First-principles data

| Formula | Space group | Functional | Result | experiment |
|---|---|---|---|---|
| Ca2N | R-3m | vdW-DF-cx | ρ_calc 2.24 g/cm³; formation energy with respect to competing phases -77 meV/atom; density of states at the Fermi level 0.30 per eV per atom | - |
| Sc3SiTe2 | C2/m | r2SCAN | ρ_calc 4.84 g/cm³; formation energy with respect to competing phases 3 meV/atom; cohesion energy 4.75 eV atom⁻¹; density of states at the Fermi level 0.43 per eV per atom | - |
| Zr3SiO8 | P-43m | r2SCAN | ρ_calc 5.61 g/cm³; formation energy with respect to competing phases 53 meV/atom; cohesion energy 7.23 eV atom⁻¹ | - |
| SnTiS2 | R-3m | r2SCAN | ρ_calc 4.51 g/cm³; formation energy with respect to competing phases 35 meV/atom; cohesion energy 4.58 eV atom⁻¹; density of states at the Fermi level 0.57 per eV per atom | - |
| In3Te2 | R-3m | r2SCAN | ρ_calc 6.44 g/cm³; formation energy with respect to competing phases 39 meV/atom; cohesion energy 2.69 eV atom⁻¹; density of states at the Fermi level 0.34 per eV per atom | - |
| ScHfN2 | P63/mmc | r2SCAN | ρ_calc 9.13 g/cm³; formation energy with respect to competing phases 75 meV/atom; cohesion energy 7.05 eV atom⁻¹; density of states at the Fermi level 0.33 per eV per atom | - |
| La2Cu2Tl | Cmmm | PBEsol | ρ_calc 8.58 g/cm³; formation energy with respect to competing phases 3 meV/atom; density of states at the Fermi level 0.87 per eV per atom | - |
| scheelite-type lutetium orthovanadate | - | r2SCAN | ρ_calc 7.09 g/cm³; formation energy with respect to competing phases 21 meV/atom; cohesion energy 6.62 eV atom⁻¹ | LuVO4 (zircon-type, I41/amd): density 6.266 g/cm³ (single crystal, 296 K, X-ray density, single-crystal X-ray diffraction) |
| SnCu6O8 | Fm-3m | r²SCAN+U | ρ_calc 5.41 g/cm³; formation energy with respect to competing phases 57 meV/atom | - |
| Y2Rh3Ga9 | Cmcm | r2SCAN | ρ_calc 8.03 g/cm³; formation energy with respect to competing phases -54 meV/atom; cohesion energy 4.35 eV atom⁻¹; density of states at the Fermi level 0.27 per eV per atom | - |
| Au3Ge | I4/mmm | r2SCAN | ρ_calc 15.54 g/cm³; formation energy with respect to competing phases 137 meV/atom; cohesion energy 3.37 eV atom⁻¹; density of states at the Fermi level 0.25 per eV per atom | - |
| Gd2Ge2O7 (gadolinium pyrogermanate) | P1 | r2SCAN | ρ_calc 6.63 g/cm³; formation energy with respect to competing phases 8 meV/atom; cohesion energy 6.02 eV atom⁻¹ | Gd2Ge2O7 (phase not stated): density 6.7 g/cm³ |
| ZnCdAg2 | P4/mmm | r2SCAN | ρ_calc 9.55 g/cm³; formation energy with respect to competing phases 9 meV/atom; cohesion energy 2.12 eV atom⁻¹; density of states at the Fermi level 0.23 per eV per atom | - |
| PbGe3 | P-4m2 | r2SCAN | ρ_calc 6.51 g/cm³; formation energy with respect to competing phases 174 meV/atom; cohesion energy 3.44 eV atom⁻¹; density of states at the Fermi level 0.08 per eV per atom | - |
| Ga2Co3Mn3 | R3m | r2SCAN | ρ_calc 8.22 g/cm³; formation energy with respect to competing phases -4 meV/atom; cohesion energy 3.95 eV atom⁻¹; density of states at the Fermi level 0.29 per eV per atom | - |
| BiSb3S6 | P2_1/m | r²SCAN+rVV10 | ρ_calc 5.10 g/cm³; formation energy with respect to competing phases 22 meV/atom; cohesion energy 3.27 eV atom⁻¹ | - |